Formula & Symmetry & Case & Functional & WF [eV] \\
\hline
FePdSb4 & P21/c & (001) slab, 12.8 Å thick film & optB88-vdW & 4.2 \\